Simulation summary

According to r2SCAN ΔSCF on r2SCAN+rVV10 geometries, a surface Al atom (bonded to 3 N, and to Cl of the adsorbate; 1.7 Å below the adsorbate-free surface's top heavy atom) beside intact adsorbed HCl on AlN(0001) with 3/4 ML of F (1 ML = one per top-layer Al atom) (coverage 1.00 per nm²) (remark: its lab check passed, but had no case like this; the slab has an unscreened polarization field; at best metastable, as a reacted form is lower; a bond of the surface opens) has a relaxation contribution to the Al 2p3/2 chemical shift with respect to the substrate peak of 0.15 eV.